Formula & System & Functional & Remark & ¹⁷O NMR quadrupolar coupling parameter C_Q [MHz] \\
\hline
amorphous In-Ga-Zn oxide (In:Ga:Zn = 1:4:1) & O atom (bonded to 1 In and 2 Ga; 3.38 Å from the defect) at an O vacancy (charge 0; the missing O was bonded to 2 Ga and 1 Zn; nearest metals Ga at 1.6 Å, Zn at 1.7 Å, Ga at 2.2 Å, Ga at 2.6 Å and In at 3.3 Å) & LAK on r2SCAN geometries & such values missed their lab check; a learned potential made the glass & 4.46 \\